Computed values

compound; case; method; shortest nonbonded distance from adsorbate O to surface In [Å]; largest change in N-O bond length on adsorption [Å]; largest change in N-N bond length on adsorption [Å]
N2O on the pristine bixbyite In2O3 (111) surface; 0.56 intact molecules per nm²; r2SCAN+rVV10; 2.81; 0.015; -0.007